Simulation summary

According to r²SCAN+rVV10, indium(II) sulfide (InS) (C2/m, No. 12) has a compression modulus of 36 GPa.